First-principles data

Formula  Space group  Theory  Result
monoclinic Al$_{2}$Ba$_{2}$Sb$_{3}$  C2/m  r2SCAN+rVV10  barycentre of the filled part of the Sb 5p band referenced to the Fermi energy -2.69 eV
tetragonal As$_{2}$CuGa$_{3}$Te$_{2}$  P$\bar{4}$m2  r2SCAN+rVV10  formation enthalpy -0.36 eV/atom
triclinic C$_{7}$H$_{8}$O$_{2}$S  P$\bar{1}$  r2SCAN+rVV10  C 2p PDOS per atom integrated over occupied states 2.7; occupied C 2p band center relative to the valence band maximum -5.13 eV; H 1s PDOS per atom integrated over occupied states 0.6; occupied H 1s band center relative to the valence band maximum -5.45 eV; O 2p PDOS per atom integrated over occupied states 4.4; occupied O 2p band center relative to the valence band maximum -3.91 eV
orthorhombic AsCdCoHO$_{5}$  Pnma  r2SCAN+U  ratio of bulk modulus to shear modulus 2.41; longitudinal wave velocity 5.31 km s⁻¹; S-wave velocity V$_{S}$ 2.74 km s⁻¹; mean sound velocity v$_{m}$ 3.07 km s⁻¹; characteristic Debye temperature Θ 409 K; minimum lattice thermal conductivity 1.2 W/m·K
triclinic Cu$_{2}$O$_{24}$P$_{6}$TiV$_{3}$  P1  r2SCAN+U  formation enthalpy -2.39 eV/atom
tetragonal Cu$_{3}$MnPd$_{12}$  P4/mmm  r2SCAN  minimum Pd–Cu interatomic distance 2.71 angstrom; shortest Pd–Pd bond length 2.71 angstrom; minimum Mn–Pd interatomic distance 2.73 angstrom
orthorhombic CaN$_{2}$Sn$_{3}$Sr$_{6}$  Cmmm  r2SCAN  Sr 4d partial density of states at the Fermi level per eV per Sr atom 0.060; Ca 3d partial density of states at the Fermi level per eV per Ca atom 0.021; Sn 5s partial density of states at the Fermi level per eV per Sn atom 0.027; Sn 5p partial density of states at the Fermi level per eV per Sn atom 0.19; N 2p partial density of states at the Fermi level per eV per N atom 0.043
orthorhombic Mo$_{4}$NbTa  Cmmm  r2SCAN  calculated band gap 0.00 eV
tetragonal Ce$_{3}$In$_{11}$Pt  P4/mmm  r2SCAN  formation enthalpy -0.58 eV/atom
rhombohedral AtBrK$_{2}$  R$\bar{3}$m  HSE06  calculated band gap 4.06 eV
cubic Ba$_{4}$Nb$_{3}$O$_{12}$Sr  Im$\bar{3}$m  r2SCAN  bulk modulus (K) 143 GPa
tetragonal AgCaSr$_{2}$  P4mm  r2SCAN  Ca-site V$_{zz}$ 0.78 ×10²¹ V/m²; EFG asymmetry parameter η at the Ca site 0.00; modulus of the calcium nuclear quadrupole coupling e²Qq/h 0.774 MHz; maximum calcium nuclear quadrupole resonance (NQR) frequency 0.166 MHz; Ag-site V$_{zz}$ 0.05 ×10²¹ V/m²; EFG asymmetry parameter η at the Ag site 0.00
hexagonal BaIr  P6$_{3}$/mmc  r2SCAN+rVV10  λ at the reflectance dip 580 nm; reflectivity at the dip 36 %
C13H8N2O5  P-1  r2SCAN+rVV10  CBM effective mass 7.30 m₀
Th2SbON  I-4m2  r2SCAN  ratio of bulk modulus to shear modulus 2.15; longitudinal wave velocity 4.18 km s⁻¹; S-wave velocity V$_{S}$ 2.24 km s⁻¹; mean sound velocity v$_{m}$ 2.50 km s⁻¹; characteristic Debye temperature Θ 269 K; minimum lattice thermal conductivity 0.63 W/m·K
trigonal Br$_{6}$InSrY  P$\bar{3}$1c  HSE06  calculated minimum vertical gap between the valence and conduction bands 3.99 eV; calculated electronic band gap E$_{g}$ with SOC included 3.75 eV